First-principles data

rev-vdW-DF2 with spin-orbit coupling gives a WS₂/MoS₂/WS₂ trilayer with AbA BcB CbC stacking (bottom to top) (stacking order: bottom → top, anions: uppercase, in-plane lattices: strained to match) (remark: not checked against measurements) an absolute Γ-point VBM position (referenced to the vacuum above) of -5.522 eV, a layer-resolved VBM weight (layer 1, numbered bottom to top) of 21 %, a layer-resolved VBM weight (layer 2, numbered bottom to top) of 53 %, a layer-resolved VBM weight (layer 3, numbered bottom to top) of 26 %, a CB edge position (0.53 of the way from the zone centre to K) vs. top vacuum level of -4.429 eV and a layer-projected weight of the conduction band minimum (CBM) on layer 1 from the bottom of 30 %.
HSE06 on r2SCAN+rVV10 geometries predicts that a bilayer of GaSe-type Ga2SSe (Se-Ga-Ga-S from the bottom) on H-MoTe2 in AbA CaaC stacking (stacking order: bottom → top, anions: uppercase, in-plane lattices: strained to match) (remark: not checked against measurements) has a VBM at K relative to the vacuum level above of -5.424 eV, a layer-resolved VBM weight (layer 1, numbered bottom to top) of 100 %, a layer-resolved VBM weight (layer 2, numbered bottom to top) of 0.00 %, a CBM at K vs. vacuum (top surface) of -4.091 eV, a layer-projected weight of the conduction band minimum (CBM) on layer 1 from the bottom of 100 % and a layer-projected weight of the conduction band minimum (CBM) on layer 2 from the bottom of 0.00 %.
r2SCAN+rVV10 gives a 0°-aligned BN/BN bilayer (bottom layer Ab, top layer Bc) (biaxially strained by -4%, stacking written from the bottom layer up, anion sites capitalized) (remark: not checked against measurements) a VBM at K relative to the vacuum level above of -5.801 eV, a layer-resolved VBM weight (layer 1, numbered bottom to top) of 100 % and a layer-resolved VBM weight (layer 2, numbered bottom to top) of 0.00 %.
LDA gives an AbC BaC-stacked antiparallel heterobilayer of PtSe₂ on HfSe₂ (stacking order: bottom → top, anions: uppercase, in-plane lattices: strained to match) (remark: not checked against measurements) an Ev vs. top-surface vacuum level of -5.745 eV and a conduction band minimum relative to the top vacuum level of -5.523 eV.
rev-vdW-DF2 predicts that a 4-layer stack of WS2 in AbA CaC AbA BaB stacking (sites lettered from the bottom, anions in capitals) (remark: not checked against measurements) has an Ev vs. top-surface vacuum level of -5.407 eV and a conduction band minimum relative to the top vacuum level of -4.284 eV.
rev-vdW-DF2 with spin-orbit coupling predicts that an antiparallel bilayer of SnSe2 in AbC AcB stacking (at +4% biaxial strain, sites lettered from the bottom, anions in capitals) (remark: not checked against measurements) has a valence band edge Ev relative to the upper vacuum level (at fractional position 0.41 along the line from Γ to K) of -6.081 eV, a layer-resolved VBM weight (layer 1, numbered bottom to top) of 51 %, a layer-resolved VBM weight (layer 2, numbered bottom to top) of 49 %, a M-point conduction-band minimum (CBM) measured from the upper-surface vacuum level of -5.647 eV, a layer-projected weight of the conduction band minimum (CBM) on layer 1 from the bottom of 31 % and a layer-projected weight of the conduction band minimum (CBM) on layer 2 from the bottom of 69 %.
HSE06 on r2SCAN+rVV10 geometries gives a bilayer of α-In2Se3-type In2S3 (fourfold side down) on α-In2Se3-type In2S3 (fourfold side up) in AcBbA CbBaC stacking (atomic planes listed from the bottom, A/B/C for anions and a/b/c for cations) (remark: not checked against measurements; a layer's own planes slip at some shifts, so it may keep its form only by symmetry) a valence band maximum at 0.25 of the way from Γ to M relative to the upper vacuum level of -7.745 eV, a layer-resolved VBM weight (layer 1, numbered bottom to top) of 50 %, a layer-resolved VBM weight (layer 2, numbered bottom to top) of 50 %, a CBM energy at the Γ point referenced to the top-surface vacuum level of -5.906 eV, a layer-projected weight of the conduction band minimum (CBM) on layer 1 from the bottom of 50 % and a layer-projected weight of the conduction band minimum (CBM) on layer 2 from the bottom of 50 %.
r2SCAN+rVV10 predicts that bilayer 3R-MoS₂ with stacking sequence AbA-BcB from bottom to top (biaxially strained by -2%, stacking written from the bottom layer up, anion sites capitalized) (remark: not checked against measurements) has an absolute Γ-point VBM position (referenced to the vacuum above) of -5.892 eV, a layer-resolved VBM weight (layer 1, numbered bottom to top) of 47 %, a layer-resolved VBM weight (layer 2, numbered bottom to top) of 53 %, a CB edge position (0.53 of the way from the zone centre to K) vs. top vacuum level of -4.305 eV, a layer-projected weight of the conduction band minimum (CBM) on layer 1 from the bottom of 58 % and a layer-projected weight of the conduction band minimum (CBM) on layer 2 from the bottom of 42 %.
HSE06 on r2SCAN+rVV10 geometries predicts that an antiparallel bilayer of H-MoTe2 in AbA BaB stacking (atomic planes listed from the bottom, A/B/C for anions and a/b/c for cations) (remark: not checked against measurements) has a VBM at K relative to the vacuum level above of -5.166 eV, a layer-resolved VBM weight (layer 1, numbered bottom to top) of 50 %, a layer-resolved VBM weight (layer 2, numbered bottom to top) of 50 %, a CB edge position (0.60 of the way from the zone centre to K) vs. top vacuum level of -3.712 eV, a layer-projected weight of the conduction band minimum (CBM) on layer 1 from the bottom of 50 % and a layer-projected weight of the conduction band minimum (CBM) on layer 2 from the bottom of 50 %.
LDA predicts that a 5-layer stack of WSe2 in AbA CaC BcB CbC BaB stacking (sites lettered from the bottom, anions in capitals) (remark: not checked against measurements) has an Ev vs. top-surface vacuum level of -5.093 eV and a conduction band minimum relative to the top vacuum level of -4.146 eV.
LDA gives a 3-layer stack of GaS in AbbA CaaC AccA stacking (atomic planes listed from the bottom, A/B/C for anions and a/b/c for cations) (remark: not checked against measurements) an Ev vs. top-surface vacuum level of -5.897 eV and a conduction band minimum relative to the top vacuum level of -4.172 eV.
rev-vdW-DF2 with spin-orbit coupling gives an antiparallel bilayer of SnS2 on HfS2 in AbC BaC stacking (sites lettered from the bottom, anions in capitals, strained to a common lattice) (remark: not checked against measurements) an absolute Γ-point VBM position (referenced to the vacuum above) of -6.559 eV, a layer-resolved VBM weight (layer 1, numbered bottom to top) of 99 %, a layer-resolved VBM weight (layer 2, numbered bottom to top) of 1 %, a M-point conduction-band minimum (CBM) measured from the upper-surface vacuum level of -5.508 eV, a layer-projected weight of the conduction band minimum (CBM) on layer 1 from the bottom of 53 % and a layer-projected weight of the conduction band minimum (CBM) on layer 2 from the bottom of 47 %.
rev-vdW-DF2 predicts that a bilayer of WSSe (Se-W-S from the bottom) on WSSe (S-W-Se from the bottom) in AbA BcB stacking (sites lettered from the bottom, anions in capitals) (remark: not checked against measurements) has an Ev vs. top-surface vacuum level of -5.909 eV and a conduction band minimum relative to the top vacuum level of -4.475 eV.
optB86b-vdW gives bilayer HfS₂ (antiparallel, AbC AcB stacking) (atomic planes listed from the bottom, A/B/C for anions and a/b/c for cations) (remark: not checked against measurements) an Ev vs. top-surface vacuum level of -6.423 eV and a conduction band minimum relative to the top vacuum level of -5.308 eV.
rev-vdW-DF2 with spin-orbit coupling gives a parallel bilayer of GaSe-type AlS on H-MoTe2 in AbA BccB stacking (stacking order: bottom → top, anions: uppercase, in-plane lattices: strained to match) (remark: not checked against measurements) a VBM at K relative to the vacuum level above of -4.937 eV, a layer-resolved VBM weight (layer 1, numbered bottom to top) of 100 %, a layer-resolved VBM weight (layer 2, numbered bottom to top) of 0.00 %, a M-point conduction-band minimum (CBM) measured from the upper-surface vacuum level of -4.341 eV, a layer-projected weight of the conduction band minimum (CBM) on layer 1 from the bottom of 3 % and a layer-projected weight of the conduction band minimum (CBM) on layer 2 from the bottom of 97 %.
rev-vdW-DF2 gives monolayer GaSe-type GaTe on a polar monolayer of α-In2Se3 (1×1 on 1×1 cells, the polar layer strained to fit, the polar layer's dipole towards GaSe-type GaTe, which lies on its fourfold side) (remark: not checked against measurements) an Ev vs. top-surface vacuum level of -5.241 eV and a conduction band minimum relative to the top vacuum level of -4.420 eV.
rev-vdW-DF2 predicts that the ML SnS₂/ML Ga₂Se₃ vdW heterostructure (Ga₂Se₃ in the polar α-In₂Se₃ phase) (1×1 on 1×1 supercell, polar layer strained to match, polarization pointing away from SnS₂, which sits on the sixfold-coordinated side) (remark: not checked against measurements) has an Ev vs. top-surface vacuum level of -5.977 eV and a conduction band minimum relative to the top vacuum level of -5.448 eV.
optB86b-vdW gives a bilayer heterostructure of H-MoSTe atop MoSe₂ (stacking sequence AbA BaB, Te-Mo-S with Te at the interface) (stacking order: bottom → top, anions: uppercase, in-plane lattices: strained to match) (remark: not checked against measurements) an Ev vs. top-surface vacuum level of -6.120 eV and a conduction band minimum relative to the top vacuum level of -5.371 eV.
r2SCAN+rVV10 predicts that bilayer PtSe₂ (antiparallel, AbC AcB stacking) (biaxially strained by -2%, stacking written from the bottom layer up, anion sites capitalized) (remark: not checked against measurements) has a valence band edge Ev relative to the upper vacuum level (at fractional position 0.24 along the line from Γ to K) of -5.452 eV, a layer-resolved VBM weight (layer 1, numbered bottom to top) of 53 %, a layer-resolved VBM weight (layer 2, numbered bottom to top) of 47 %, a CB edge position (0.75 of the way from the zone centre to K) vs. top vacuum level of -4.501 eV, a layer-projected weight of the conduction band minimum (CBM) on layer 1 from the bottom of 35 % and a layer-projected weight of the conduction band minimum (CBM) on layer 2 from the bottom of 65 %.
optB86b-vdW gives an antiparallel bilayer of GaSe-type AlTe on InSe in AbbA BaaB stacking (sites lettered from the bottom, anions in capitals, strained to a common lattice) (remark: not checked against measurements) an Ev vs. top-surface vacuum level of -5.392 eV and a conduction band minimum relative to the top vacuum level of -4.363 eV.
HSE06 on r2SCAN+rVV10 geometries gives monolayer GaSe-type AlTe on a polar monolayer of α-In2Se3 (1×1 on 1×1 cells, the polar layer strained to fit, the polar layer's dipole away from GaSe-type AlTe, which lies on its sixfold side) (remark: not checked against measurements) a valence band edge Ev relative to the upper vacuum level (at fractional position 0.27 along the line from Γ to K) of -5.684 eV, a layer-resolved VBM weight (layer 1, numbered bottom to top) of 11 %, a layer-resolved VBM weight (layer 2, numbered bottom to top) of 89 %, a CBM energy at the Γ point referenced to the top-surface vacuum level of -5.175 eV, a layer-projected weight of the conduction band minimum (CBM) on layer 1 from the bottom of 88 % and a layer-projected weight of the conduction band minimum (CBM) on layer 2 from the bottom of 12 %.
rev-vdW-DF2 gives monolayer ZrS₂ on monolayer GaSe in antiparallel AbbA BaC stacking (stacking order: bottom → top, anions: uppercase, in-plane lattices: strained to match) (remark: not checked against measurements) an Ev vs. top-surface vacuum level of -6.050 eV and a conduction band minimum relative to the top vacuum level of -5.419 eV.
r2SCAN+rVV10 predicts that a parallel bilayer of PtS2 in AbC AbC stacking (sites lettered from the bottom, anions in capitals) (remark: not checked against measurements) has a valence band edge Ev relative to the upper vacuum level (at fractional position 0.25 along the line from Γ to K) of -6.048 eV, a layer-resolved VBM weight (layer 1, numbered bottom to top) of 50 %, a layer-resolved VBM weight (layer 2, numbered bottom to top) of 50 %, an E_CBM − E_vac(top) at 0.50 of the way from Γ to M of -4.821 eV, a layer-projected weight of the conduction band minimum (CBM) on layer 1 from the bottom of 50 % and a layer-projected weight of the conduction band minimum (CBM) on layer 2 from the bottom of 50 %.
LDA predicts that a parallel two-layer stack with SnS₂ (AbC) below and PtSe₂ (AbC) above (stacking order: bottom → top, anions: uppercase, in-plane lattices: strained to match) (remark: not checked against measurements) has an Ev vs. top-surface vacuum level of -5.633 eV and a conduction band minimum relative to the top vacuum level of -5.404 eV.
r2SCAN+rVV10 gives a 4-layer stack of MoSe2 in AbA BaB AbA BaB stacking (sites lettered from the bottom, anions in capitals) (remark: not checked against measurements) an absolute Γ-point VBM position (referenced to the vacuum above) of -5.255 eV, a layer-resolved VBM weight (layer 1, numbered bottom to top) of 10 %, a layer-resolved VBM weight (layer 2, numbered bottom to top) of 40 %, a layer-resolved VBM weight (layer 3, numbered bottom to top) of 40 %, a layer-resolved VBM weight (layer 4, numbered bottom to top) of 10 % and a CB edge position (0.56 of the way from the zone centre to K) vs. top vacuum level of -4.140 eV.
HSE06 on r2SCAN+rVV10 geometries gives a WSe₂–MoSe₂ bilayer stacked AbA–BaB with the upper MoSe₂ layer rotated in plane by 180° (stacking order: bottom → top, anions: uppercase, in-plane lattices: strained to match) (remark: not checked against measurements) an absolute Γ-point VBM position (referenced to the vacuum above) of -5.502 eV, a layer-resolved VBM weight (layer 1, numbered bottom to top) of 60 %, a layer-resolved VBM weight (layer 2, numbered bottom to top) of 40 %, a CBM at K vs. vacuum (top surface) of -3.808 eV, a layer-projected weight of the conduction band minimum (CBM) on layer 1 from the bottom of 0.00 % and a layer-projected weight of the conduction band minimum (CBM) on layer 2 from the bottom of 100 %.
HSE06 on r2SCAN+rVV10 geometries gives a bilayer of H-WSTe (S-W-Te from the bottom) on MoSe2 in AbA CaC stacking (sites lettered from the bottom, anions in capitals, strained to a common lattice) (remark: not checked against measurements) an absolute Γ-point VBM position (referenced to the vacuum above) of -3.971 eV, a layer-resolved VBM weight (layer 1, numbered bottom to top) of 56 %, a layer-resolved VBM weight (layer 2, numbered bottom to top) of 44 %, a CB edge position (0.56 of the way from the zone centre to K) vs. top vacuum level of -2.860 eV, a layer-projected weight of the conduction band minimum (CBM) on layer 1 from the bottom of 4 % and a layer-projected weight of the conduction band minimum (CBM) on layer 2 from the bottom of 96 %.
PBEsol with spin-orbit coupling predicts that an NbOI2-type monolayer of NbOBr2 (at -2% biaxial strain, relaxed from a polar start) (remark: not checked against measurements; it has no polar well) has a VBM at S relative to the vacuum level above of -5.658 eV and a CBM energy at the Γ point referenced to the top-surface vacuum level of -4.929 eV.
LDA predicts that the SnS monolayer (SnS structure type) (initially polar structure relaxed at +2% armchair strain and fixed zigzag cell length) (remark: not checked against measurements) has an Ev vs. top-surface vacuum level of -4.653 eV and a conduction band minimum relative to the top vacuum level of -3.458 eV.
rev-vdW-DF2 with spin-orbit coupling gives an antiparallel bilayer of MoSi2N4 in AbBcBbA CbBaBbC stacking (atomic planes listed from the bottom, A/B/C for anions and a/b/c for cations) (remark: not checked against measurements) an absolute Γ-point VBM position (referenced to the vacuum above) of -5.544 eV, a layer-resolved VBM weight (layer 1, numbered bottom to top) of 50 %, a layer-resolved VBM weight (layer 2, numbered bottom to top) of 50 %, a CBM at K vs. vacuum (top surface) of -3.835 eV, a layer-projected weight of the conduction band minimum (CBM) on layer 1 from the bottom of 50 % and a layer-projected weight of the conduction band minimum (CBM) on layer 2 from the bottom of 50 %.
optB86b-vdW predicts that a two-layer WSe₂/WSSe heterostack (bottom to top: WSe₂, then S-W-Se, on sites AbA BaB) (stacking order: bottom → top, anions: uppercase, in-plane lattices: strained to match) (remark: not checked against measurements) has an Ev vs. top-surface vacuum level of -4.594 eV and a conduction band minimum relative to the top vacuum level of -3.624 eV.
rev-vdW-DF2 predicts that a vdW heterojunction of 1L ZrS₂ on 1L H-MoTe₂ with antiparallel AbA-BaC stacking order (stacking order: bottom → top, anions: uppercase, in-plane lattices: strained to match) (remark: not checked against measurements; rough, as the gap is nearly or fully closed) has an Ev vs. top-surface vacuum level of -5.603 eV and a conduction band minimum relative to the top vacuum level of -5.607 eV.